First-principles data

We ran DFT-HSE06 on the (100) orthorhombic SrZnOTe surface in Cmc2_1 (film thickness 4.2 Å) and found that its ionization potential is 5.54 eV.

When Mn replacing Al in cubic intermetallic PdAl2 in Fm-3m (1 out of 32) is calculated with DFT-PBEsol (remark: doubtful), the DOS near E_F (about ±0.4 eV) is 0.377 states/eV per atom.

We ran DFT-HSE06 on a neutral Sc antisite on the La site in hexagonal intermetallic LaScCu4 in P6/mmm (24 atoms per supercell, pure elements as reference) (remark: doubtful: it includes the strain energy of another functional's geometry) and found that its formation enthalpy is 0.49 eV.

We ran PBEsol+DMFT on a (100)-oriented film of intermetallic MnAl3 (thickness ≈ 9 Å, In substituted for the outermost Al) and found that its maximum long-time d-shell magnetic moment in the paramagnetic phase is 2.870 μ_B and its largest instantaneous d-electron local moment is 3.169 μ_B.

When Hf replacing Nb (next to 12 Co, 1 Nb and 3 W) in trigonal intermetallic TaNb2WCo8 in P3m1 (1 out of 6) is calculated with DFT-r2SCAN, the lattice constant a is 4.703 Å, the unit-cell edge length c is 7.687 Å, the average of the 16 shortest interatomic distances from the doping site is 2.805 Å and the relative change in mean atomic volume is 0.527 %.

When a (110)-oriented film of intermetallic ScHfZn2 (≈9-Å-thick layer) is calculated with DFT-PBEsol, the lattice constant a is 4.632 Å, the length of lattice vector b is 6.551 Å, the ⟨d_NN⟩ is 2.789 Å and the vertical distance between the top and bottom atoms is 7.034 Å.

When a neutral Al antisite on the Hf site (next to 4 Al and 8 Hf) in tetragonal intermetallic Hf6InAl in P4/mmm (calculated in a cell of 32 atoms) is calculated with DFT-r2SCAN, the mean outward NN displacement Δr around the defect is -0.035 Å and the max. displacement of host atoms is 0.056 Å.

We ran HSE03 on Sr2MgIn2 in P4/mbm and found that its DOS near E_F (about ±0.4 eV) is 0.694 states/eV per atom.

When a (010)-oriented surface of orthorhombic yttrium antimonide (Y2Sb) in Pnma (film thickness 8.6 Å) is calculated with SevenNet-l3i5 (machine-learned potential), the surface formation energy is 0.71 J m-2.

We ran DFT (LDA) on tetragonal Zn2SiGeP4 in I-4 and found that its m_e* is 0.56 mₑ.

When tetragonal intermetallic Ru2NiCu in P4/mmm is calculated with MS-B86bl, the DOS near E_F (about ±0.4 eV) is 1.147 states/eV per atom.

When a neutral vacant Mg site (site 1 of 3) in monoclinic magnesium nickel oxide (Mg5NiO6) in C2/m (calculated in a cell of 36 atoms) is calculated with DD-r2SCANH (remark: doubtful), the calculated widest DOS gap near the Fermi level E_F is 1.699 eV.

We ran vdW-DF2 on As replacing Sb in orthorhombic nickel tin antimonide (Ni2SnSb) in Pmmn (1 out of 8) (remark: doubtful: it includes the strain energy of another functional's geometry) and found that its energy of substitution is 0.04 eV.

We ran DD-RSH-CAM on trigonal potassium silver zirconium fluoride (KAgZrF6) in P312 and found that its calculated widest DOS gap near the Fermi level E_F is 9.948 eV and its calculated E_gap (HOMO-LUMO) is 9.948 eV.

We ran DFT-HSE06 on orthorhombic iron cobalt boride (Fe5Co3B8) in Pmm2 and found that its DOS near E_F (about ±0.4 eV) is 0.227 states/eV per atom, its spin polarization near the Fermi level is -21.02 % and its maximum atom-resolved spin moment is 2.754 μ_B.

When a neutral vacant La site in tetragonal intermetallic La2Zn7Ga in P-4m2 (calculated in a cell of 30 atoms) is calculated with DFT-r2SCAN, the DOS near E_F (about ±0.4 eV) is 0.496 states/eV per atom.

We ran MACE-MPA-0+D3(BJ) (machine-learned potential) on orthorhombic Cd2GeSe4 in Fmm2 and found that its atomic volume is 28.0 Å^3/atom.

When monoclinic SnSiGe2Se8 in C2 is calculated with RS-DDH, the calculated band gap is 2.80 eV.

When Zr replacing Nb in monoclinic intermetallic NbMoAl6 in C2/m (1 out of 4) is calculated with DFT-r2SCAN, the lattice constant a is 9.275 Å, the length of lattice vector b is 3.894 Å, the unit-cell edge length c is 7.518 Å, the average of the 12 shortest interatomic distances from the doping site is 2.840 Å and the relative change in mean atomic volume is 1.014 %.

When As replacing Zn in orthorhombic zinc metasilicate (ZnSiO3) in Ibam (1 out of 8) is calculated with DFT-HSE06, the calculated widest DOS gap near the Fermi level E_F is 2.814 eV, the calculated E_gap (HOMO-LUMO) is 2.294 eV, the net magnetic moment of the simulation cell (spin only) is 1 μ_B and the maximum atom-resolved spin moment is 0.311 μ_B.

When a neutral B interstitial defect in monoclinic rhodium tin antimonide (Rh4Sn3Sb) in Pm (32 atoms per supercell, pure elements as reference) is calculated with PET-OMAD-S (machine-learned potential), the formation enthalpy is 0.90 eV.

We ran mBEEF on tetragonal InAl2P2Sb in I-4m2 and found that its atomic volume is 24.9 Å^3/atom.

When Re substituting for Mo in Nb3Mo3AgAl in R3 (16.7% Re) is calculated with DFT-r2SCAN, the DOS near E_F (about ±0.4 eV) is 0.912 states/eV per atom.

When Au4Cu3Zn in C2/m is calculated with DFT-r2SCAN, the lattice constant a is 11.54 Å, the length of lattice vector b is 11.59 Å and the unit-cell edge length c is 7.648 Å.

We ran DFT (LDA) on hexagonal intermetallic Mg4In3 in P6_3/m and found that its DOS near E_F (about ±0.4 eV) is 0.399 states/eV per atom.

We ran DFT-r2SCAN on TiPt2Al in P4/mmm and found that its lattice constant a is 2.853 Å and its unit-cell edge length c is 7.255 Å.

We ran r2SCAN+D3(BJ) on a free-standing 2D crystal of rhombohedral zirconium(IV) sulfide (ZrS2) in R-3m (3-layer) and found that its CBM depth below vacuum is 5.43 eV.

When Te replacing Bi in tetragonal Cs2Sr2AsBi in P4mm (1 out of 4) is calculated with DFT-PBEsol, the energy of substitution is -0.72 eV.

We ran DFT-r2SCAN on monoclinic La2AgAs2S in C2/m and found that its reciprocal of the direction-averaged inverse hole effective mass is 0.514 mₑ.

We ran WC on Ag2Ga2GeO6 in C2/m and found that its formation energy per atom is -1.35 eV atom⁻¹.

When tetragonal MgCuAgGeO4 in I-4 is calculated with rSCAN (remark: doubtful: it includes the strain energy of another functional's geometry), the mixing enthalpy with respect to I-4 MgAg2GeO4 and I-4 MgCu2GeO4 is 9.940 meV per atom.

We ran sX-LDA on Ti replacing Hf in a sheet of hafnium disulphide (HfS2) (Ti doping level: 25%) and found that its CBM depth below vacuum is 5.57 eV.